Calculations on CuMg2GaS4 (space group I-42m) with Boltzmann equation in r2SCAN yield a share of the lattice thermal conductivity that is tunnelling between modes at 300 K by the Boltzmann equation in r2SCAN of 2.74 %, a ratio of the best direction's lattice thermal conductivity to the worst's at 300 K by the Boltzmann equation in r2SCAN of 1.16, a lattice thermal conductivity in its worst direction at 300 K by the Boltzmann equation in r2SCAN of 5.86 W/(m K), a mean width of the phonons, as a share of their frequency, in r2SCAN at 300 K of 2.3 % and a mean lattice thermal conductivity at 300 K by the Boltzmann equation in r2SCAN of 6.48 W/(m K). With rev-vdW-DF2, we obtain for titanium aluminum carbide 312 (Ti₃AlC₂) (space group P6₃/mmc, hexagonal) a formation energy of -0.84 eV per atom. With DFT (r2SCAN), we obtain for the (112̄0) surface plane of Fe₃GaTa₂ (space group P6₃/mmc, hexagonal) a work function of 4.25 eV. With DFT (r2SCAN), we obtain for F₅InMg (space group C2/c, monoclinic) a density of 4.25 g/cm³, an energy above competing phases of 21 meV/atom and a cohesive energy of 4.44 eV/atom. With DFT (r2SCAN), we obtain for monoclinic yttrium oxyhydroxide a formation energy of -2.87 eV per atom. With DFT (r2SCAN), we obtain for GaSbTi₆ (space group Amm2, orthorhombic) a shear modulus of 53 GPa and a Young's modulus of 139 GPa. Calculations on BaGe₃Na₃ (space group P6₃/m, hexagonal) with DFT (r2SCAN) yield a volume of 30.0 Å³ per atom. With DFT (r2SCAN), we obtain for BaPd₂Zn₂ (space group I4/mmm, tetragonal) (spin-orbit: if heavy) a phonon-limited resistivity at 300 K along the best direction in r2SCAN, with any correction for spin-orbit coupling of 10.84 μΩ cm, a ratio of the highest to the lowest resistivity by direction in r2SCAN, with any correction for spin-orbit coupling of 2.38, a phonon-limited resistivity at 77 K by Ziman's formula in r2SCAN, with any correction for spin-orbit coupling of 2.81 μΩ cm, a rise of the phonon-limited resistivity with temperature at 300 K of 0.345 % per K, a Drude lifetime of the electrons at 300 K in r2SCAN, with any correction for spin-orbit coupling of 16.8 fs and a plasma energy in r2SCAN, with any correction for spin-orbit coupling of 4.66 eV.